Simulation summary

1. amorphous InGaZnO₄ quenched at 3 K/ps, O atom (bonded to 1 In and 2 Zn; 3.64 Å from the defect) at an O vacancy holding one H (charge +1; as H on metal; the missing O was bonded to 1 In and 2 Ga; nearest metals Ga at 1.5 Å, Ga at 2.0 Å, In at 2.5 Å, In at 3.2 Å and Ga at 3.6 Å): LAK on r2SCAN geometries (remark: such values missed their lab check; a learned potential made the glass; includes a lasting rearrangement of the glass; the sign means little, as η is near 1) nuclear quadrupole coupling constant C_Q of ¹⁷O 1.79 MHz